r²SCAN+rVV10 run on ZrH2I2Br2 in C2/m finished: magnitude of e²qQ/h at the H site = 0.220 MHz, H NQR frequency ν_NQR (highest line) = 0.165 MHz, EFG tensor eigenvalue V_zz for I = -39.4 ×10²¹ V/m², electric field gradient asymmetry η at the iodine nucleus = 0.08, magnitude of e²qQ/h at the I site = 655 MHz, I NQR frequency ν_NQR (highest line) = 196 MHz
r²SCAN+rVV10 run on Rb6AuI5 in C2/m finished: ΔH_f = -1.4 eV/atom
r²SCAN shifted to the HSE06 gap run on Rb3NaOs2O8 in P-3m1 finished: theoretical absorption threshold measured from the band-gap energy = 0.08 eV, energy at which direct absorption first reaches 10 per micrometre = 2.70 eV, absorption coefficient at 589 nm from direct transitions = 0.00 per μm, ideal PCE at 0.5 μm absorber thickness (direct transitions only) = 10.0 %
r²SCAN+rVV10 run on ordered Cs0.4Li0.6Br in C2/m finished: DOS effective mass m_d* of the conduction band = 0.38 mₑ, effective conduction band density of states (300 K) = 5.8e+18 cm^-3, spacing of the two lowest CBs = 0.78 eV, effective mass (holes) = 1.9 mₑ, effective hole mass for density of states calculations = 2.4 mₑ, N_v at 300 K = 9.4e+19 cm^-3
DFT (r2SCAN) run on BiGaCrO6 in P4_2nm finished: largest sphere-integrated spin magnetic moment = 1.66 μB, energy change from the most favourable altermagnetic order to the most favourable competing order = -5.1 meV per magnetic atom
r²SCAN+rVV10 run on InGa2PaBr8 in P2/m finished: N_v at 300 K = 8.2e+19 cm^-3, E(VB) − E(VB−1) = 0.06 eV
DFT (r2SCAN) run on Co2CuSi2 in P4/mbm finished: EFG tensor eigenvalue V_zz for Co = -1.57 ×10²¹ V/m², electric field gradient asymmetry η at the cobalt nucleus = 0.54, magnitude of e²qQ/h at the Co site = 16.0 MHz, Co NQR frequency ν_NQR (highest line) = 3.32 MHz, EFG tensor eigenvalue V_zz for Cu = -2.72 ×10²¹ V/m², electric field gradient asymmetry η at the copper nucleus = 0.00
DFT (r2SCAN) run on BaAg2SiSeS3 in P1 finished: DOS effective mass m_d* of the conduction band = 0.29 mₑ, effective conduction band density of states (300 K) = 3.8e+18 cm^-3, spacing of the two lowest CBs = 1.34 eV, effective mass (holes) = 0.46 mₑ, effective hole mass for density of states calculations = 0.46 mₑ, N_v at 300 K = 7.9e+18 cm^-3
DFT (r2SCAN) run on Y6InSi2 in Immm finished: product of resistivity and electron mean free path along the least favourable axis = 55.6 ×10⁻¹⁶ Ω m², current spin polarization = 1 %
r²SCAN+rVV10 run on Na3Sr2NpS6 in C2/m finished: Np-projected spin moment magnitude from a calculation with spin-orbit coupling = 2.18 μB
DFT (r2SCAN) run on Ca2Cu3In in Fmmm finished: mean net atomic charge of Ca from Bader analysis = 1.39 e, mean net atomic charge of Cu from Bader analysis = -0.70 e, mean net atomic charge of In from Bader analysis = -0.67 e
GW (G0W0@r²SCAN) run on Cs2O2 in Immm finished: theoretical minimum direct band gap = 4.00 eV, spectral weight of the quasiparticle peak at the VBM = 0.74, quasiparticle weight at the conduction band minimum = 0.85, theoretical energy gap including spin-orbit interaction = 3.95 eV, theoretical direct band gap with SOC = 4.00 eV
DFT (r2SCAN) run on L10 VIr finished: mean net atomic charge of V from Bader analysis = 1.20 e, mean net atomic charge of Ir from Bader analysis = -1.20 e
DFT (r2SCAN) run on MgTaCo2 in P4/mmm finished: normalized volume derivative of the magnetic moment, (V/M)(dM/dV) = 1.43, bulk modulus (K) = 111 GPa
DFT (r2SCAN) run on Hf5Al11 in P4mm finished: bare intraband plasma frequency ħω_p = 3.58 eV, minimum unscreened ħω_p over polarizations = 1.96 eV, lowest plasmon frequency = 16.71 eV, percentage of solar radiation absorbed by an opaque slab = 41 %, light transmittance τ_v of a 10 nm layer = 18 %, hyperbolic bandwidth = 0.00 eV
DFT (r2SCAN) run on CaThGa3 in Cmcm finished: bare intraband plasma frequency ħω_p = 2.65 eV, minimum unscreened ħω_p over polarizations = 1.36 eV, lowest plasmon frequency = 13.63 eV, percentage of solar radiation absorbed by an opaque slab = 46 %, light transmittance τ_v of a 10 nm layer = 21 %, hyperbolic bandwidth = 0.01 eV
DFT (r2SCAN) run on Fe5Ga3 in Cmmm finished: second-order elastic constant C44 = 123 GPa, second-order elastic constant C55 = 105 GPa, second-order elastic constant C66 = 62.4 GPa
DFT (r2SCAN) run on Ca5Sn2 in Ibam finished: mean atomic volume = 32 Å3/atom
r²SCAN+rVV10 shifted to the HSE06 gap run on RaTl2Po2 in R-3m finished: ordinary refractive index at 589 nm = 4.52, c-axis refractive index at 589 nm = 3.86
DFT (r2SCAN) run on Y6ScIn5 in Immm finished: EFG tensor eigenvalue V_zz for Sc = 1.01 ×10²¹ V/m², electric field gradient asymmetry η at the scandium nucleus = 0.75, magnitude of e²qQ/h at the Sc site = 5.35 MHz, Sc NQR frequency ν_NQR (highest line) = 1.08 MHz
r²SCAN shifted to the HSE06 gap run on SmP3O9 in C222_1 (remark: 4f levels left out) finished: energy at which direct absorption first reaches 1 per micrometre = 7.98 eV, theoretical absorption threshold measured from the band-gap energy = 0.45 eV, energy at which direct absorption first reaches 10 per micrometre = 8.49 eV, absorption coefficient at 589 nm from direct transitions = 0.00 per μm, ideal PCE at 0.5 μm absorber thickness (direct transitions only) = 0.0 %
r²SCAN+rVV10 run on alpha-WCl6 finished: mean net atomic charge of W from Bader analysis = 2.51 e, mean net atomic charge of Cl from Bader analysis = -0.42 e
hybrid DFT (HSE06) run on CuInTeS in Cc finished: theoretical band gap = 1.1 eV
DFT (r2SCAN) run on BaRh2SnSb in P4/nmm finished: product of resistivity and electron mean free path along the least favourable axis = 40.6 ×10⁻¹⁶ Ω m²